Simulation summary

SiGe9 [Imm2] (-1.5% biaxial strain in the (100) plane, other dimensions held) was studied in PBEsol (remark: doubtful), where its energy relative to the unstrained structure equals 6.036 meV atom⁻¹.
PtNi3SiGe3 [Pm] (-0.8% uniaxial deformation along [001]) was studied in SevenNet-0 (machine-learned potential), where its energy relative to the unstrained structure equals 0.184 meV atom⁻¹ and its σ_uniaxial (tensile > 0) equals -0.531 GPa.
Within PBE, Ga5AlAs6 [Cm] ((001)-plane biaxial strain: +0.5%) is found to have an energy relative to the unstrained structure of 0.440 meV atom⁻¹ and an average in-plane stress (tensile positive) of 0.605 GPa.
DyCeFe2Si2 [P4mm] ((001)-plane biaxial strain: -0.5%) was studied in PET-OMat-S (machine-learned potential), where its energy relative to the unstrained structure equals 0.576 meV atom⁻¹ and its average in-plane stress (tensile positive) equals -1.035 GPa.
cubic LaAlO3 [Pm-3m] (+1.6% equibiaxial strain in (001), other strain components zero) was studied in r2SCAN+D4, where its energy relative to the unstrained structure equals 7.873 meV atom⁻¹ and its average in-plane stress (tensile positive) equals 7.549 GPa.
Cd2HgSeTe2 [P3m1] (+0.75% biaxial strain in the (0001) plane) was studied in PBEsol, where its energy relative to the unstrained structure equals 0.718 meV atom⁻¹ and its average in-plane stress (tensile positive) equals 0.524 GPa.
Within PBEsol, GeSiO4 [C2] (+2.4% biaxial strain in the (001) plane, other dimensions held) is found to have an energy relative to the unstrained structure of 2.901 meV atom⁻¹ and an average in-plane stress (tensile positive) of 1.536 GPa.
Within GFN1-xTB (tight binding), a 2D sheet of ordered WS1.5Se0.5 (biaxial strain ε∥ = +1%) is found to have an energy relative to the unstrained structure of 2.479 meV atom⁻¹ and a mean normal membrane stress (tension positive) of 1.296 N/m.